formula; system; functional; remark; segregation energy from the ninth atomic layer to the top atomic layer (a covered site) (negative if favourable) [eV]
H-covered GaP(001)-2×2; neutral Bi atom on P's site, one H on each dimer, 1.18 nm² cell; HSE06-D3(BJ)//r2SCAN+rVV10; "r2SCAN+rVV10 missed its lab check; includes a rearrangement of the surface"; -0.32